DFT results

| Formula | Space group | Functional | Result |
|---|---|---|---|
| P4N2H4S5 | P1 | r2SCAN+D4 | total magnetic moment per atom 0.00 μB per atom |
| 4H-strontium manganite | - | r2SCAN+U+rVV10 fit to orders | spin-wave bandwidth from exchange constants fitted to magnetic orderings 46 meV; Curie–Weiss temperature Θ_CW from exchange parameters fitted to magnetic orderings -320 K; magnon velocity from energy mapping 13.8 km s⁻¹ |
| Na4NiO4 | Cmcm | r2SCAN | total magnetic moment per atom 0.00 μB per atom |
| sodium magnesium fluoride | Im-3, cubic | r2SCAN | total magnetic moment per atom 0.00 μB per atom |